Calculated properties

- Sc5O5N [C2/m]: r²SCAN ε$_2$ at 0.5 eV excluding the intraband (Drude) term 4.3, ε$_2$ at 0.75 eV excluding the intraband (Drude) term 1.3, ε$_2$ at 1 eV excluding the intraband (Drude) term 3.3, ε$_2$ at 1.25 eV excluding the intraband (Drude) term 6.2, ε$_2$ at 1.5 eV excluding the intraband (Drude) term 3.8, ε$_2$ at 2 eV excluding the intraband (Drude) term 1.9
- HfMnRh$_2$ [P4/mmm]: r²SCAN small-sphere absorption in water over the 400–700 nm range 11 μm²/μm³, small-sphere absorption in water over the 700–1350 nm range 3.8 μm²/μm³
- C$_9$H$_{11}$Br$_2$NO$_5$ [P-1]: HSE06 calculated min. direct gap 4.34 eV, calculated band gap in the presence of spin-orbit coupling 4.24 eV
- Ag$_4$TeSe [C2/c]: r²SCAN small-sphere absorption in water over the 400–700 nm range 9.6 μm²/μm³, small-sphere absorption in water over the 700–1350 nm range 3.3 μm²/μm³
- Mn2AlO4 [Pnma]: r2SCAN+U net magnetization 0.0 μB/atom
- Sc$_4$CoAu [C2/c]: r²SCAN plasma frequency ω$_p$ 2.05 eV, square root of the mean-square Fermi velocity 1.96 ×10⁵ m/s, electrical resistivity times electron MFP 24.7 ×10⁻¹⁶ Ω m², plasma frequency along the direction where it is lowest 1.87 eV, max. plasma freq. 2.25 eV, ρ$_{0λ}$ along the best axis 21.3 ×10⁻¹⁶ Ω m²
- RbCaP3O9 [P-6c2]: r2SCAN+SOC spin splitting of the valence band 3 meV, CB spin splitting 0.00 meV
- CaY$_3$Pt$_2$ [Pmc2$_1$]: r²SCAN wavelength of the reflectance dip 400 nm, reflectivity at the dip 28 %
- Cs$_3$Bi$_2$F$_9$ [P321]: r2SCAN shifted to the HSE06 gap long-wavelength index of refraction 1.54, high-frequency dielectric constant 2.36, 589 nm refractive index 1.55, Δn(λ → ∞) 0.010, birefringence value (Δn) at λ = 589 nm 0.011, reciprocal dispersive power 42
- C$_{18}$H$_{16}$N$_6$ [P2$_1$/c]: r2SCAN+rVV10 E above hull 214 meV atom⁻¹, cohesive energy E$_c$ 5.11 eV atom⁻¹, crystal density 1.40 g/cc
- CrIr2Zn [P4/mmm]: r²SCAN bulk modulus K 234 GPa
- FePtAu$_2$ [P4mm]: r²SCAN heat of formation -0.1 eV atom⁻¹
- Zr$_4$Cu [I4/m]: r²SCAN Fermi-level density of states 1.11 per eV per atom
- Ba$_4$AgTlI$_2$ [P2/m]: r2SCAN+rVV10 magnetization 0.021 T, spin polarization at the Fermi level 44 %
- ScAg$_3$Zn$_4$ [P4/mmm]: r²SCAN Zn NQCC (absolute value) 2.79 MHz, position of the highest-frequency peak in the zinc NQR spectrum 0.813 MHz
- La$_2$Pd$_2$Al$_3$ [C2/m]: r²SCAN modulus of rigidity 34.9 GPa, Young's modulus of elasticity 91.9 GPa, Poisson coefficient 0.32, crystal density 6.28 g/cc, bulk modulus under hydrostatic loading 82.4 GPa, universal anisotropy index (5G_V/G$_R$ + K$_V$/K$_R$ − 6) 0.65
- Zr6GaSn2 [P-62m]: r²SCAN ε$_2$ at 3 eV excluding the intraband (Drude) term 17, ε$_2$ at 5 eV excluding the intraband (Drude) term 7.1
- Mn$_3$PSe$_8$ [R-3m]: r2SCAN+rVV10 n(Mn 3d) per atom summed over filled states 5.4, manganese 3d band centre (filled states only, valence band top at zero) -3.45 eV, n(P 3p) per atom summed over filled states 2.9, n(Se 4p) per atom summed over filled states 4.4, selenium 4p band centre (filled states only, valence band top at zero) -3.13 eV
- MnMg<sub>2</sub>LuH<sub>8</sub> [P-3m1]: r2SCAN shifted to the HSE06 gap refractive index perpendicular to the c axis at 589 nm 2.45, RI at 589 nm (along c) 2.58
- C8H24Cu5N34 [P-1]: r2SCAN+rVV10 stiffness coefficient c$_{24}$ -2.2 GPa, stiffness coefficient c$_{25}$ 1.9 GPa, stiffness coefficient c$_{26}$ 1.3 GPa, stiffness coefficient c$_{34}$ 1.7 GPa, stiffness coefficient c$_{35}$ -4.4 GPa, stiffness coefficient c$_{36}$ 0.3 GPa
- Rb$_2$LiCeI$_6$ [Fm-3m]: r2SCAN+U position of the highest-frequency peak in the iodine NQR spectrum 57.0 MHz
- Y$_3$MgRu [Fmmm]: r²SCAN shortest Mg–Mg distance 2.73 Å, minimum yttrium–ruthenium bond distance d$_{min}$ 2.81 Å
- InPS4 [C2/m]: r2SCAN+rVV10 m$_e$* 0.64 m_0
- KNaHgS2 [Cmme]: r2SCAN+rVV10 E above hull 30 meV atom⁻¹, cohesive energy E$_c$ 2.72 eV atom⁻¹, crystal density 4.06 g/cc, ΔE$_f$ with SOC -0.942 eV atom⁻¹